| Compound | Space group | Case | Method | Result |
|---|---|---|---|---|
| Li2FeNiO4 | I-4m2 | (100) surface, 3.9 Å film | LDA | work function 4.77 eV |
| cubic ordered Si0.125Ge0.875 | P-43m, no. 215 | - | LDA | highest zone-centre vibration of the computed cell 384.6 cm⁻¹; energy of mixing from Si and Ge in the Fd-3m structure 3.603 meV/atom |
| Al2BAs3 | P3m1 | neutral Al vacancy (site 2 of 2), 24-atom cell, from the pure elements | MACE-MPA-0 (machine-learned potential) | formation energy 2.32 eV |
| trigonal Ta2Mo2CN3 | P3m1, no. 156 | neutral missing Mo atom (site 2 of 2), 32-atom cell | PBEsol | mean outward shift of the defect site's first shell of neighbours 0.041 Å; largest shift of a host atom 0.145 Å |